First-principles data

Compound & Space group & Case & Method & Result \\
\hline
Ni$_{2}$AgCu$_{3}$Al$_{2}$ & R3m & - & SevenNet-l3i5 (machine-learned potential) & average volume per atom 12.8 Å3/atom \\
CoPtCu$_{5}$ & R3m & - & r²SCAN & E$_{form}$ 0.02 eV/atom \\
C$_{22}$H$_{24}$S$_{2}$ & P$\bar{1}$ & at 1 GPa & HSE06+D3 & a-axis lattice constant 4.394 Å; unit cell dimension b 7.589 Å; unit cell dimension c 12.67 Å; ρ$_{calc}$ 1.403 g cm⁻³; mean NN distance 1.165 Å; minimum first-shell coordination distance d$_{min}$ of S 1.719 Å \\
Ru2VO6 & P42/mnm & - & GGA-PBEsol & wavenumber of the lowest-lying optical phonon at the Brillouin zone centre (negative if imaginary) -192.5 cm⁻¹ \\
YCuZnAl2 & I4mm & - & HSE & calculated VBM–CBM gap 0.00 eV \\
RbCuMnTe$_{2}$ & I$\bar{4}$m2 & -2.4% strain applied along the [001] axis & SCAN+rVV10 & highest spin moment of any atom 4.284 μB; E$_{strained}$ − E$_{unstrained}$ 1.581 meV per atom; uniaxial stress (tension positive) -0.707 GPa \\
CaSbTe$_{3}$ & R$\bar{3}$ & - & r²SCAN+D3(BJ) & average volume per atom 36.4 Å3/atom \\
delafossite PdCoO$_{2}$ & - & -2% strain applied along the [0001] axis & HSE & mean density of states in a window of roughly ±0.2 eV centred on E$_{F}$ 0.074 states/eV per atom; E$_{strained}$ − E$_{unstrained}$ 7.564 meV per atom; uniaxial stress (tension positive) -11.96 GPa \\
Cd$_{3}$MgS$_{2}$Te$_{2}$ & R3m & - & WC & E$_{form}$ -0.58 eV/atom \\
Hg$_{3}$SnS$_{4}$ & Pm$\bar{3}$m & - & PET-MAD-S 1.6 (machine-learned potential) & average volume per atom 21.7 Å3/atom \\
CoPt$_{6}$Fe$_{5}$ & Cmmm & - & PBEsol+DMFT & largest local d moment surviving at long times in the paramagnet 2.628 μB; largest instantaneous d-electron local moment 2.844 μB \\
Cr$_{3}$CP & Cmcm & - & GGA-PBEsol & mean density of states in a window of roughly ±0.2 eV centred on E$_{F}$ 1.016 states/eV per atom; degree of spin polarisation around E$_{F}$ -6.23 %; highest spin moment of any atom 0.322 μB \\